{"compound": "BaIn3Ga", "space_group": "I4mm, tetragonal", "method": "r2SCAN", "resistivity times mean free path along worst axis [×10⁻¹⁶ Ω m²]": 55.8}
{"compound": "Ca3Zn3Ga", "space_group": "C2/m, monoclinic", "method": "r2SCAN", "resistivity times mean free path along worst axis [×10⁻¹⁶ Ω m²]": 39.9}
{"compound": "La6Sb3AsS2", "space_group": "C2/m", "method": "r2SCAN+rVV10", "resistivity times mean free path along worst axis [×10⁻¹⁶ Ω m²]": 29.2}
{"compound": "Sc3CO2", "space_group": "Immm, orthorhombic", "method": "r2SCAN", "resistivity times mean free path along worst axis [×10⁻¹⁶ Ω m²]": 16.9}
{"compound": "Sr3Ga3Si2", "space_group": "Cmcm", "method": "r2SCAN", "resistivity times mean free path along worst axis [×10⁻¹⁶ Ω m²]": 95.5}
{"compound": "Mn3Pd4Ga", "space_group": "I4/mmm, tetragonal", "method": "r2SCAN", "resistivity times mean free path along worst axis [×10⁻¹⁶ Ω m²]": 19.0, "spin polarisation of current [%]": 25}
{"compound": "Ni3Al5", "space_group": "C2/c, monoclinic", "method": "r2SCAN", "resistivity times mean free path along worst axis [×10⁻¹⁶ Ω m²]": 21.9}
{"compound": "LaAg3Zn2", "space_group": "Cmcm, orthorhombic", "method": "r2SCAN", "resistivity times mean free path along worst axis [×10⁻¹⁶ Ω m²]": 26.5}
{"compound": "Y4ZnSe2", "space_group": "C2/m, monoclinic", "method": "r2SCAN+rVV10", "resistivity times mean free path along worst axis [×10⁻¹⁶ Ω m²]": 35.3}
{"compound": "Hf2CrNi9", "space_group": "P4/mmm, tetragonal", "method": "r2SCAN", "resistivity times mean free path along worst axis [×10⁻¹⁶ Ω m²]": 52.8, "spin polarisation of current [%]": -20}
{"compound": "Cs3Ag2PdBr9", "space_group": "P-3m1, trigonal", "method": "r2SCAN+rVV10", "resistivity times mean free path along worst axis [×10⁻¹⁶ Ω m²]": 64.8}
{"compound": "Er2Ti3Si4", "space_group": "P41212, tetragonal", "method": "r2SCAN", "resistivity times mean free path along worst axis [×10⁻¹⁶ Ω m²]": 52.5, "spin polarisation of current [%]": 12}
{"compound": "Y2PtAuGa4", "space_group": "Amm2", "method": "r2SCAN", "resistivity times mean free path along worst axis [×10⁻¹⁶ Ω m²]": 38.5}
{"compound": "LaCuSn", "space_group": "P63/mmc, hexagonal", "method": "r2SCAN", "resistivity times mean free path along worst axis [×10⁻¹⁶ Ω m²]": 139}
{"compound": "LaCuSiN", "space_group": "P4/nmm", "method": "r2SCAN", "resistivity times mean free path along worst axis [×10⁻¹⁶ Ω m²]": 45.1}
{"compound": "Nb14WPd", "space_group": "Cmmm, orthorhombic", "method": "r2SCAN", "resistivity times mean free path along worst axis [×10⁻¹⁶ Ω m²]": 10.2}
{"compound": "Pd8AgGa2", "space_group": "C2/m, monoclinic", "method": "r2SCAN", "resistivity times mean free path along worst axis [×10⁻¹⁶ Ω m²]": 16.3}
{"compound": "In5Sn2Bi5", "space_group": "C2/m, monoclinic", "method": "r2SCAN+rVV10", "resistivity times mean free path along worst axis [×10⁻¹⁶ Ω m²]": 15.4}
{"compound": "Pt4Ge2Bi3", "space_group": "C2/m", "method": "r2SCAN", "resistivity times mean free path along worst axis [×10⁻¹⁶ Ω m²]": 33.3}
{"compound": "Ni4IrSn", "space_group": "C2/m, monoclinic", "method": "r2SCAN", "resistivity times mean free path along worst axis [×10⁻¹⁶ Ω m²]": 18.4}
{"compound": "La4CuN", "space_group": "Pmmn, orthorhombic", "method": "r2SCAN", "resistivity times mean free path along worst axis [×10⁻¹⁶ Ω m²]": 31.3}
{"compound": "YTa2Pd9", "space_group": "P4/mmm, tetragonal", "method": "r2SCAN", "resistivity times mean free path along worst axis [×10⁻¹⁶ Ω m²]": 36.9, "spin polarisation of current [%]": 21}
{"compound": "Y2Pd2In", "space_group": "C2/c, monoclinic", "method": "r2SCAN", "resistivity times mean free path along worst axis [×10⁻¹⁶ Ω m²]": 30.6}
{"compound": "Pd8SnAs2", "space_group": "C2/m, monoclinic", "method": "r2SCAN", "resistivity times mean free path along worst axis [×10⁻¹⁶ Ω m²]": 17.1}
{"compound": "Ta2V3Mo4", "space_group": "C2/m, monoclinic", "method": "r2SCAN", "resistivity times mean free path along worst axis [×10⁻¹⁶ Ω m²]": 9.76}
{"compound": "Ca6Ag3Ge5", "space_group": "Cm", "method": "r2SCAN", "resistivity times mean free path along worst axis [×10⁻¹⁶ Ω m²]": 233}
{"compound": "Mg3Ag2In3", "space_group": "R32, rhombohedral", "method": "r2SCAN", "resistivity times mean free path along worst axis [×10⁻¹⁶ Ω m²]": 17.5}
{"compound": "Sc2ZrAs", "space_group": "Cmcm, orthorhombic", "method": "r2SCAN", "resistivity times mean free path along worst axis [×10⁻¹⁶ Ω m²]": 29.9}
{"compound": "HfZr2Ni2Pd2As4", "space_group": "Pm, monoclinic", "method": "r2SCAN", "resistivity times mean free path along worst axis [×10⁻¹⁶ Ω m²]": 188}
{"compound": "CaRhPdGe2", "space_group": "I-4m2, tetragonal", "method": "r2SCAN", "resistivity times mean free path along worst axis [×10⁻¹⁶ Ω m²]": 15.8}
{"compound": "Y3Si2", "space_group": "P4/mbm, tetragonal", "method": "r2SCAN", "resistivity times mean free path along worst axis [×10⁻¹⁶ Ω m²]": 37.4, "spin polarisation of current [%]": 34}
{"compound": "Mg17PdAl11", "space_group": "Cm, monoclinic", "method": "r2SCAN", "resistivity times mean free path along worst axis [×10⁻¹⁶ Ω m²]": 20.9}